compound; space group; theory; static powder d_eff [pm/V]; largest zero-frequency second-harmonic coefficient d for co-polarized fields [pm/V]
NaC5AsO; R3m; r2SCAN, static, by perturbation theory; 12.42; 27.10
Na2CuAsS4; Pc; r2SCAN, static, by perturbation theory; 59.17; 101.04
CH2B3N3; Pmm2; r2SCAN, static, by perturbation theory; 7.21; 10.50
Mg2Sb3(BF4)4F9; P3; r2SCAN, static, by perturbation theory; 1.24; 1.80
Ga5Si2As5Se4; C2; r2SCAN, static, by perturbation theory; 36.31; 49.90
K2TeSe2; Cmc2_1; r2SCAN, static, by perturbation theory; 459.62; 770.20
Cd3Si2As2Te4; I-42d; r2SCAN, static, by perturbation theory; 88.92; 121.48
Cd2SiTe4; Pc; r2SCAN, static, by perturbation theory; 53.42; 106.12
NaBiP2Se6; P21; r2SCAN, static, by perturbation theory; 18.70; 41.86
GeNb9O9Cl20F; Cm; r2SCAN, static, by perturbation theory; 60.28; 140.29
Zn6(BF4)2As3F; P31m; r2SCAN, static, by perturbation theory; 6.91; 10.00
Na4Al3Ge3O12Br; P-43n; r2SCAN, static, by perturbation theory; 0.59; 0.81
BiVO4 (bismuth vanadium tetraoxide); Pnc2; r2SCAN, static, by perturbation theory; 12.57; 16.87
Na4Li3Mo3O12Cl; P-43n; r2SCAN, static, by perturbation theory; 0.64; 0.87
CaGeP2S6; P1; r2SCAN, static, by perturbation theory; 13.26; 30.92
Ga15P5Se11; Cm; r2SCAN, static, by perturbation theory; 52.48; 102.76
Hg2Cd(AsF6)F; P31c; r2SCAN, static, by perturbation theory; 4.79; 11.49
Ga2TeSe; R3m; r2SCAN, static, by perturbation theory; 34.02; 47.25
B2O3NH3; P1; r2SCAN, static, by perturbation theory; 1.09; 1.59
KSbP2S6; P21; r2SCAN, static, by perturbation theory; 15.66; 30.70
CuCdBS3; Cc; r2SCAN, static, by perturbation theory; 31.99; 50.96
Mg(XeF2)2(BF4)2; Fdd2; r2SCAN, static, by perturbation theory; 0.35; 0.61